Computed values

Formula & Case & Method & Remark & Vacuum level on the side the polarization points toward minus that on the opposite side [eV] \\
\hline
vacuum-separated ZrO$_2$ (101) slab containing 8 cation planes and constructed from the non-centrosymmetric orthorhombic structure (space group Pca2_1) & polar axis ∥ c, double-sided H$_2$O adsorption at 3 per 37 Å² per face & PBEsol on r2SCAN+rVV10 geometries & not checked against measurements; it may have no barrier to the lower form; sensitive to the arrangement of H; only metastable & -2.29 \\
vacuum-separated Hf$_{0.5}$Zr$_{0.5}$O$_2$ (111) slab containing 3 cation planes and constructed from the non-centrosymmetric orthorhombic structure (space group Pca2_1) & c-axis polarization, plane-by-plane Hf/Zr alternation, top and bottom each with 4 × (2 F in place of one O) per 45 Å² cell & r2SCAN on r2SCAN+rVV10 geometries & not checked against measurements; it may have no barrier to the lower form; only metastable & 0.17 \\
vacuum-separated HfO$_2$ (011) slab containing 8 cation planes and constructed from the non-centrosymmetric orthorhombic structure (space group Pca2_1) & polarization along c, 2 OH⁻ adsorbed on the positive surface and 2 H⁺ on the negative surface per 37 Å² cell & r2SCAN+rVV10 & not checked against measurements; it may have no barrier to the lower form; sensitive to the arrangement of H; only metastable & 0.70 \\